Computed values

The etch step (*Ge)(*GeH)2GeH + H2O(g) + H2O(g) → (*Ge)(*GeH)GeH(OH) + *GeH2 + H2O(g) (H2O breaking the Ge-Ge chain bond, with a second H2O as the proton's relay) on (110)-oriented germanium in which every top surface atom carries one H atom (1.36 nm² cell) was studied in r2SCAN+rVV10 (remark: its k-points omit Γ, so the gap may be too wide), where its E_HOMO − E_vac of the slab before reaction equals -4.97 eV, its vacuum-referenced lowest unoccupied eigenvalue of the slab prior to the step equals -2.84 eV and its E_HOMO of the reacted slab (E_vac = 0, any gas product removed) equals -5.16 eV.

Within r2SCAN+rVV10, the etch step (*Si)2(*SiF)SiF + F2(g) → (*Si)2SiF2 + *SiF2 (F2 breaking the Si-Si dimer bond; biaxially strained by -2%) on dimerized Si(100)-(2×1) with one terminal Si-F bond per dimer atom (1.14 nm² cell) (remark: its k-points omit Γ, so the gap may be too wide) is found to have an E_HOMO − E_vac of the slab before reaction of -6.61 eV, a vacuum-referenced lowest unoccupied eigenvalue of the slab prior to the step of -5.20 eV, an E_HOMO of the reacted slab (E_vac = 0, any gas product removed) of -6.62 eV and an E_LUMO of the reacted slab (E_vac = 0, any gas product removed) of -5.26 eV.

A full inhibitor layer of (dimethylamino)dimethyl(octyl)silane (bound by SiMe2(nOct)(NMe2) + H* → SiC10H23* + C2H7N) on methyl-terminated amorphous SiO2 with residual OH (2.8 Si-CH3 and 1.4 OH per nm²), a model of SiOCH (1.45 nm² cell, 0.7 molecules per nm²) was studied in r2SCAN+rVV10 (remark: one more molecule would fit; one patch of a glass that a learned potential made; the slab may have a lower form), where its highest occupied state of the slab referenced to the vacuum level equals -6.56 eV and its E_CBM − E_vac of the slab equals -1.23 eV.

Within r2SCAN+rVV10, the etch step (*N)3Si(NH2) + HF(g) → (*N)3SiF + NH3(g) (HF replacing NH2, with a neighbouring group of the surface as the proton's relay) on Si3N4 (amorphous, surface NH2: 4.3 nm⁻², surface NH: 4.3 nm⁻²) (at the Si that starts bonded to N at 1.73, N at 1.73, N at 1.79 and N at 1.79 Å, whose 1.73 Å bond breaks, 1.16 nm² cell) (remark: its edge-sharing tetrahedra may be unusually reactive; one patch of a glass that a learned potential made; one site of one small amorphous model; the surface is metastable, as it has a lower form) is found to have an E_HOMO of the reacted slab (E_vac = 0, any gas product removed) of -5.06 eV, an E_LUMO of the reacted slab (E_vac = 0, any gas product removed) of -1.10 eV and a shift in the out-of-plane dipole per cell relative to the pre-step surface (positive toward vacuum, after reaction and loss of any volatile product) of -0.35 e Å.

Within r2SCAN+rVV10, a full inhibitor layer of bis(dimethylamino)dimethylsilane (bound by SiMe2(NMe2)2 + H* → SiC4H12N* + C2H7N) on a-HfO2 with an OH site density of 6.7 sites/nm² (1.19 nm² cell, 1.7 molecules per nm²) (remark: one patch of a glass that a learned potential made; sensitive to the site; the full layer is bonded otherwise than a lone molecule) is found to have a highest occupied state of the slab referenced to the vacuum level of -5.40 eV and an E_CBM − E_vac of the slab of -1.07 eV.

Within r2SCAN+rVV10, a full inhibitor layer of (dimethylamino)trimethylsilane (bound by SiMe3(NMe2) + H* → SiC3H9* + C2H7N) on H-terminated Si0.5Ge0.5(100)-(2×1) (one H per dimer atom) (1.22 nm² cell, 2.4 molecules per nm²) (remark: this layer may not form) is found to have a highest occupied state of the slab referenced to the vacuum level of -4.31 eV and an E_CBM − E_vac of the slab of -2.64 eV.